According to DFT (r2SCAN), a (010)-oriented surface of YCoAl2 (Cmcm) (top layer Y, then 2 Al) has a tensile surface stress averaged over directions of 0.3 N/m.
At the DFT (r2SCAN) level, a (001)-oriented surface of Sc3SeS2 (Immm) (top layer half a layer of ScSe, then S) shows a tensile surface stress averaged over directions of 1.5 N/m.